N2H4* → 2 NH2* on acac-precovered Ru(0001) (1.9 acac/nm²), 1.59 nm² cell, acac: acetylacetonate
functional: rev-vdW-DF2
remark: not checked against measurements
ΔrE for separately adsorbed species: -1.07 eV

β-Si3N4(0001) with 6.0 OH and 6.0 NH per nm², reaction O-H* + Ru(cymene)(chd) → O-Ru(chd)(cymene·H)* (Ru(cymene)(chd) = (1,3-cyclohexadiene)(p-cymene)ruthenium), 1.50 nm² cell
functional: r2SCAN+rVV10
remark: not checked against measurements; the slab has a lower form
ΔEr for forming the adsorbed products from the non-interacting reactants, with the surface annealed: -0.09 eV

pristine W(110), reaction MoCp2H2 → MoH(C5H5)2* + H* (MoCp2H2 = bis(cyclopentadienyl)dihydridomolybdenum) at a full inhibitor layer of acetylacetone (enol) (bound by Hacac → C5H7O2* + ½ H2; 2.7 per nm²), 1.48 nm² supercell
functional: rev-vdW-DF2//r2SCAN+rVV10
remark: not checked against measurements; other bonds change too; the inhibitors move aside, over an unknown barrier
energy of the adsorbed products relative to the separated reactants: 2.30 eV

CHCN* fragmentation step giving CH* + CN* on an Cu(111) slab
functional: optB88-vdW//rev-vdW-DF2
remark: not checked against measurements
ΔrE for separately adsorbed species: 0.64 eV

the reaction SiClCH3* → CH3* + SiCl* on Si-terminated Mo3Si(110)
functional: r2SCAN+rVV10//rev-vdW-DF2
remark: not checked against measurements
ΔrE for separately adsorbed species: 0.24 eV

CH2N* → HCN* + H* on the Al-terminated Al3Ti(110) surface
functional: rev-vdW-DF2
remark: not checked against measurements
ΔrE for separately adsorbed species: 0.63 eV

the reaction SiCH3* → CH3* + Si* on Si-terminated C49-TiSi2(021) (axes a < c < b)
functional: RPBE//rev-vdW-DF2
remark: not checked against measurements
ΔrE for separately adsorbed species: 0.24 eV

phosphosilicate glass with one P to eight Si (modelled as Si32P4O74), reaction P-O + HCl → P-Cl + H-O of one molecule with one P-O bond, at one 1.57 Å bond picked as typical, with the attacked P bonded to 4 O, and the leaving O to 1 P and 1 Si at an angle of 134° to the bond
functional: r2SCAN+rVV10
remark: this method missed its lab check on reaction energies; the glass is a bond-switching model
ΔE_rxn (vs. free molecule + empty glass, negative = favourable): 0.43 eV

the reaction CoCl* + H* → Co* + HCl* on Co(0001)
functional: rev-vdW-DF2
remark: this method puts whole depositions too far uphill
ΔrE for separately adsorbed species: 1.69 eV

the reaction IrCp(CO)2* → Ir(CO)2* + (Cp)* on Al/Ir-terminated IrAl(110)
functional: rev-vdW-DF2
remark: this method puts whole depositions too far uphill
ΔrE for separately adsorbed species: -0.11 eV

bare Mo(110), reaction Me* + H* → CH4 (ligand's removal by adsorbed hydrogen; following CH4 → Me* + H*), 1.12 nm² cell
functional: r2SCAN+rVV10
remark: not checked against measurements
energy of reaction to the separated products: 1.12 eV
reaction energy with products still adsorbed: 0.94 eV
E_des of the gaseous product: 0.18 eV

decomposition of chemisorbed or physisorbed SiCl3 to surface-bound SiCl2 and Cl on Co/Si-terminated CoSi2(110)
functional: optB88-vdW//rev-vdW-DF2
remark: not checked against measurements
ΔrE for separately adsorbed species: 0.00 eV

reaction Mo((CH3)3CN)2(N(CH3)2)(NH)* → Mo((CH3)3CN)2(HN(CH3)2)N* on Mo/N-terminated β-Mo2N(001)
functional: RPBE//rev-vdW-DF2
remark: this method puts whole depositions too far uphill; the program warned about an electronic state
ΔrE for separately adsorbed species: 0.90 eV

reaction Al(CH3CH(CH2)CH3)I* → AlI* + CH3CH(CH2)CH3* on Al-terminated θ-CuAl2(001)
functional: rev-vdW-DF2
remark: this method puts whole depositions too far uphill
ΔrE for separately adsorbed species: 0.24 eV

bare Ge(100), with buckled dimers (p(2×2)), reaction AsH3 → AsH2* + H*, 1.28 nm² cell
functional: HSE06-D3(BJ)//r2SCAN+rVV10
remark: not checked against measurements
energy of the adsorbed products relative to the separated reactants: -1.62 eV

dissociation of adsorbed CH3CH2CH2CH3 into adsorbed CH3CH2CH2CH2 and H on Rh(211)
functional: RPBE//rev-vdW-DF2
remark: not checked against measurements
ΔrE for separately adsorbed species: -0.07 eV